amorphous oxide with a metal composition of In:Ga:Zn = 4:1:1, In atom (neighbours O at 2.11, 2.15, 2.25, 2.30 and 2.55 Å; H at 1.80 Å; nearest metal In at 3.15 Å; 1.8 Å from the defect) at an O vacancy holding one H (charge -1; as H on metal; the missing O was bonded to 4 In; nearest metals In at 1.9 Å, In at 1.9 Å, In at 2.2 Å, In at 2.7 Å and In at 3.9 Å) by DFT (r2SCAN) (remark: such values missed their lab check, which had only other elements; a learned potential made the glass; it may ionize in a larger cell; metals trap two of the electrons, and in HSE06 such forms are almost never as stable as charge +1) → quadrupole coupling C_Q of ¹¹⁵In -300 MHz, field-gradient asymmetry η 0.82
V_O with added F near the a-SiO2/a-InGaZnO4 interface (model 2), 6.4 Å from interface 2 on the amorphous InGaZnO4 side by hybrid DFT (HSE06) (remark: one site in one model; includes a wider rearrangement of the stack; a lower structure may be missing; not checked against measurements) → binding energy (positive if bound) relative to interstitial F 7.0 Å into the amorphous InGaZnO4 (Fermi level at the VBM of amorphous InGaZnO4) 1.05 eV
fluorinated bixbyite In2O3(111), with 3.4 F per nm², ligand transfer F* + BCl3 → Cl* + BFCl2, which hands Cl to a top In atom (originally bonded to 3 O and 3 F), 1.78 nm² cell by HSE06-D3(BJ)//r2SCAN+rVV10 (remark: not checked against measurements) → energy of the most strongly bound state found (relative to the separated reactants) -3.17 eV, reaction energy (from the most strongly bound state found to the separated products) 2.05 eV
the reaction CHC(O)CHC(O)O* → CC(O)CHC(O)O* + H* on Rh(100) by rev-vdW-DF2 (remark: not checked against measurements) → reaction energy (each species adsorbed separately) -0.03 eV
C (Fd-3m), Ir on C's site, net spin 1 μB at charge 0 and 0 μB at charge -1 by DD-r2SCAN → transition level above valence band (0/-1) 4.52 eV, transition level below conduction band (0/-1) 1.07 eV
IrSi (Pnma), Mg migration by the vacancy mechanism, on Si's site, paired with a vacancy of Si, axes b < a < c by PBEsol on r2SCAN geometries (remark: not checked against measurements) → solute-vacancy binding energy (positive if they attract) 0.25 eV
vitreous GeSe2, reaction Se-Se + HCl → Se-Cl + H-Se of one molecule with one Se-Se bond, typical homopolar bond of 2.35 Å, target Se with 1 Se and 1 Ge neighbours, departing Se with 1 Se and 1 Ge neighbours, making 99° with the bond by rev-vdW-DF2 on r2SCAN+rVV10 geometries (remark: the same calculation in r2SCAN+rVV10 missed its lab check on reaction energies; a learned potential made the glass) → reaction energy (from the free gas and the empty glass, negative if favourable) 0.57 eV
MeOH adsorbed on AlN(10-10), with one OH on each top Al and one H on each top N, intact molecule, surface coverage 1.08 nm^-2 by r2SCAN+rVV10 (remark: not checked against measurements; the surface is metastable, as it has a lower form) → adsorption energy (negative if bound) -0.69 eV
slab model of the tetragonal ZrO2 (101) surface (P42/nmc, free-standing, 6 cation layers), indexed on a 3.6 × 3.6 × 5.2 Å cell, with 2 H2O taken up on each face, doped with 1 Al for Zr and 1 interstitial H per 45 Å² cell, dopants in the second cation layer by r2SCAN+rVV10 (remark: not checked against measurements; sensitive to the arrangement of H) → change on doping in the vacuum-level step (face near the dopants minus far face) -0.09 eV
gallium monoarsenide, interstitial vanadium atom, in the energetically most favorable arrangement on its migration route by DFT (PBEsol) (remark: the same calculation in r2SCAN missed its lab check) → relaxation volume (charge +2, Fermi level at the valence band top) 11.3 Å³, relaxation volume (charge +2, Fermi level at the conduction band bottom) 45.5 Å³
clean (001) face of HfO2 in the monoclinic phase, O atom (bonded to C, and to Hf of the surface) of intact adsorbed CO2, θ = 0.95 nm⁻² by r2SCAN ΔSCF on r2SCAN+rVV10 geometries (remark: not checked against measurements; the surface is metastable, as it has a lower form) → core-level O 1s binding-energy shift (relative to O bonded to C in gaseous CO2) -3.40 eV, initial-state part of the O 1s shift (relative to O bonded to C in gaseous CO2) -0.85 eV, final-state (screening) part of the O 1s shift (relative to O bonded to C in gaseous CO2) -2.55 eV
clean Cu2O(111) surface, N atom (bonded to 2 H and C, and to Cu of the surface) of intact adsorbed aniline, θ = 0.81 nm⁻² by HSE06 ΔSCF on r2SCAN+rVV10 geometries (remark: not checked against measurements; another termination may be more stable; the surface is metastable, as it has a lower form; includes a rearrangement of the slab) → core-level N 1s binding-energy shift (relative to N bonded to 2 H and C in gaseous aniline) 0.97 eV
gas-phase dissociative electron attachment e⁻ + MnCp(C2H4)(CO)2 → MnCp(CO)2⁻ + C2H4 by r2SCAN-D4//ωB97X-D3(BJ) (remark: not checked against measurements; the double hybrid and the other functionals disagree) → thermochemical threshold energy at 0 K -0.14 eV
hexagonal lanthanum sesquioxide, Ge–Al complex (Ge_La–Al_La), net charge -1 e by DFT (r2SCAN) (remark: such values missed their lab check) → initial-state O 1s binding-energy shift from the perfect crystal (one atom 0.9 Å from the defect's centre) 0.43 eV, initial-state O 1s binding-energy shift from the perfect crystal (one atom 2.1 Å from the defect's centre) -0.27 eV, initial-state O 1s binding-energy shift from the perfect crystal (mean over 2 atoms 2.5 Å from the defect's centre) 0.30 eV, initial-state O 1s binding-energy shift from the perfect crystal (mean over 2 atoms 2.9 Å from the defect's centre) 0.01 eV, initial-state O 1s binding-energy shift from the perfect crystal (one atom 3.5 Å from the defect's centre) -0.32 eV, initial-state O 1s binding-energy shift from the perfect crystal (one atom 3.6 Å from the defect's centre) -0.26 eV
substitutional Ta on Cu sites at the θ-CuAl2 (112)[1-10] symmetric tilt boundary, solute coverage 1.21 atoms/nm² by r2SCAN + Landauer transport (remark: this method missed its lab check on pure metals' clean boundaries; may include another fault beside the boundary; a lower structure may exist; may not be converged) → specific resistance added to the clean boundary's 0.288 fΩ m², specific resistance 0.876 fΩ m², mean electron reflection probability 46.6 %, Landauer conductance per area 0.5314 ×10¹⁵ S/m²
vacant Al site near the interface of SiO2 on both polar faces of Al0.25Ga0.75N, Al0.25Ga0.75N (000-1) N-face against SiO2, interface 2, 3.9 Å into Al0.25Ga0.75N, site bonded to 4 N by DFT (r2SCAN) (remark: one site in one model; a metastable level in HSE06; the defect moves or rebonds away from this site; not converged with the cell's size; the same calculation in HSE06 missed its lab check) → transition level above valence band of Al0.25Ga0.75N (+3/+2) 0.64 eV
gas-phase proton-transfer reaction GaF2I + HI → GaFI2 + HF by ωB97X-D3(BJ) → reaction entropy at 298 K and 1 bar -5.9 J/(mol K), zero-point contribution to the reaction enthalpy 6.7 kJ/mol
monoclinic zirconium(IV) oxide, Ca–C complex (Ca_Zr–C_O), charge -1, at a 3-fold site of O, C1 symmetry, local vibrational mode: the only one, mainly a stretch of O-C by DFT (r2SCAN) → share of the mode's kinetic energy (on the defect's C) 0.67, share of the mode's kinetic energy (on an O 1.44 Å from the defect's C) 0.29
cubic yttrium sesquioxide (Ia-3), Ge–F complex (Ge_Y–F_O), S = 1/2 center of charge -1 and roughly C1 symmetry, on the Y site coordinated by 6 O at 2.28 Å on average by PBEsol on HSE06 geometries → net spin on all the F atoms 0.01 electrons, net spin on all the Ge atoms 0.49 electrons, net spin on all the O atoms 0.30 electrons, net spin on all the Y atoms 0.20 electrons
fluorinated ZnO(10-10) surface of wurtzite, 11.9 F per nm², O atom (bonded to H and C; donating an H bond to O) of intact adsorbed acetic acid, θ = 0.75 nm⁻² by r2SCAN on r2SCAN+rVV10 geometries (remark: the surface is metastable, as it has a lower form) → Bader charge of O (ground state) -1.23 e, Bader charge of O (with the core hole, counting its charge) -0.71 e, adsorbate's gain of Bader electrons with the core hole (which overstates the charge transfer) 0.21
HfO2/SiO2 on Si(110), O vacancy (charge 0; 3.5 Å into the amorphous HfO2 from the SiO2/HfO2 interface nearest the channel's upper face; nearest its centre are Hf at 2.0 Å, Hf at 2.1 Å and O at 2.1 Å) in a stack by PBEsol on HSE06 geometries (remark: atoms' shifts narrowly missed their lab check; one small model of the interface) → initial-state Hf 4f binding-energy shift caused by the defect (one atom 2.0 Å from the defect's centre) -0.10 eV, initial-state Hf 4f binding-energy shift caused by the defect (one atom 2.1 Å from the defect's centre) -0.04 eV, initial-state O 1s binding-energy shift caused by the defect (one atom 2.1 Å from the defect's centre) 0.32 eV, initial-state Hf 4f binding-energy shift caused by the defect (one atom 2.6 Å from the defect's centre) -0.14 eV, initial-state O 1s binding-energy shift caused by the defect (one atom 2.7 Å from the defect's centre) 0.06 eV, initial-state O 1s binding-energy shift caused by the defect (one atom 2.8 Å from the defect's centre) 0.06 eV
gaseous Mo(Si(OH)3)2(CO)5 by ωB97X-D3(BJ) → dipole moment 0.49 D
amorphous In-Zn oxide (In:Zn = 2:1), O atom (neighbours Zn at 1.98 Å (which has 4 O), In at 2.09 Å (4 O), In at 2.18 Å (6 O), In at 2.23 Å (6 O); 3.18 Å from the defect) at an O vacancy holding one H (charge +1; as H on metal; the missing O was bonded to 3 In and 1 Zn; nearest metals In at 2.1 Å, Zn at 2.4 Å, In at 2.6 Å, In at 2.7 Å and In at 3.0 Å) by LAK ΔSCF on r2SCAN geometries (remark: not checked against measurements; a learned potential made the glass; includes a lasting rearrangement of the glass; without the cell's charged background, about 0.2 eV higher per unit of positive charge) → core-level O 1s binding-energy shift (relative to its element's mean in the defect-free film) 0.53 eV
the gas-phase protolysis SiH(CH3)(NH2)2 + NH3 → SiH(NH2)3 + CH4 by r2SCAN-D4//ωB97X-D3(BJ) (remark: the same calculation in ωB97M-V missed its lab check on activation energies) → activation enthalpy at 298 K (from separated reactants, singlet path) 149.2 kJ/mol
amorphous indium zinc oxide with an atomic In:Zn ratio of 1:1, Zn atom (neighbours O at 1.93, 1.97 and 2.00 Å; H at 1.68 Å; nearest metal Zn at 2.77 Å; 1.68 Å from the defect) at an O vacancy holding one H (charge +1; as H on metal; the missing O was bonded to 1 In and 2 Zn; nearest metals Zn at 1.7 Å, Zn at 1.9 Å, In at 2.2 Å, Zn at 3.3 Å and Zn at 3.5 Å) by DFT (r2SCAN) (remark: not checked against measurements; a learned potential made the glass; without the cell's charged background, about 0.2 eV higher per unit of positive charge; with the core hole its sign may differ) → initial-state Zn 1s binding-energy shift (relative to its element's mean in the defect-free film) 1.38 eV, initial-state Zn 1s binding-energy shift (relative to the same atom without the defect) 1.28 eV
aqueous cleavage of the Si-H bond of Si(OH)-H on an edge of a ten-atom cage cut from silicon and capped with H, as on a (100) face (a cluster model of silicon) by F⁻ with NH4⁺, associative route in 1 M pre-associated etchant with 3 extra explicit solvent waters by ωB97M-V/SMD//B3LYP-D4 (remark: this method missed its lab check; the vibrations don't confirm a saddle) → electronic energy of the first transition state relative to the separated reactants (Si-F forms) -28.4 kJ/mol
aqueous [Ni(CH2N5)2(OH)(H2O)3]⁻, octahedral, triplet, ligand bound by 2 ring N; ligand, in any protonation state: 5-aminotetrazolate by ωB97M-V/SMD//B3LYP-D4 with no outer waters (remark: a species may have a lower form) → Wiberg bond order from Ni to the ligand's ring N 0.23, Wiberg bond order from Ni to hydroxide 0.23, lowest Wiberg bond order from Ni to water 0.11, highest Wiberg bond order from Ni to water 0.15
t-phase ZrO2 (space group P42/nmc) with 6.25 cation% Ge and 6.25 cation% Ti, unstressed, disorder represented by a single Zr28Ge2Ti2O64 quasirandom cell by hybrid DFT (HSE06) (remark: not checked against measurements; the tetragonal cell is distorted, and is tetragonal only on average) → calculated band gap (counting any defect levels) 4.80 eV
gas-phase ligand exchange Rh(EtCp)(cod) + AlH3 → RhH(cod) + AlH2(EtCp), cod: 1,5-cyclooctadiene by transition-state theory with Eckart tunneling on PBE0-D3(BJ)//ωB97X-D3(BJ) (remark: not checked against measurements; in ωB97M-V at 300 °C it's limited by the products' separation, so only an upper bound; one step's saddle wasn't found in DFT) → log10 of the rate constant in cm³ molecule⁻¹ s⁻¹ (100 °C, high-pressure limit) -23.0, log10 of the rate constant in cm³ molecule⁻¹ s⁻¹ (200 °C, high-pressure limit) -19.4, log10 of the rate constant in cm³ molecule⁻¹ s⁻¹ (300 °C, high-pressure limit) -17.1, log10 of the rate constant in cm³ molecule⁻¹ s⁻¹ (400 °C, high-pressure limit) -15.5
adsorbate-free Co(0001) surface, ordered monolayer of the phosphonic acid C12H11O3P (R-PO(OH)2 → RPO3H* + ½ H2, R = biphenyl-4-yl), coverage 3.17 molecules nm⁻², 1 per surface cell by optB88-vdW on rev-vdW-DF2 geometries (remark: not checked against measurements; noisy by about 0.05 eV) → work function of the uncoated surface 5.23 eV
diffusion of the pair of substitutional Mg and a vacancy on Si sites along the Σ11 (113)[1-10] symmetric tilt grain boundary in fluorite NiSi2 by DFT (PBEsol) (remark: not checked against measurements) → segregation energy from the same defect in bulk NiSi2 (negative if bound) -1.28 eV
interstitial hydrogen in amorphous indium gallium zinc oxide (In:Ga:Zn = 1:1:4), structure 6, 156 atoms per cell, EF = EC, μ = ½E(H2) by HSE06 (relaxed in HSE06) (remark: a learned potential made the glass; not checked against measurements) → formation energy at the most stable site (charge -1, as a hydroxyl beside two trapped electrons) 0.35 eV